Computed values

Calculations on a neutral Tb vacancy defect (VTb) in NaTbS2 (R-3m) (28-atom simulation cell) with r2SCAN (remark: doubtful) yield a total spin moment per cell of 36.77 Bohr magnetons and a highest spin magnetic moment among all atomic sites of 5.982 Bohr magnetons.
With GAM, we obtain for a substitutional O impurity at the N site (ON) in LiCa2NSe (P4/mmm) (1 out of 8) (remark: doubtful: it includes the strain energy of another functional's geometry) a substitution energy of -3.4 eV.
With PBEsol, we obtain for the (11-20) surface of Co3Ag2Cu2 (R3m) (5.2 Å film) a work function of 4.4 eV.
Calculations on the (110) face of RhNi4 (I4/m) (4.0 Å thick layer) with PBEsol yield a calculated band gap of 0.0 eV.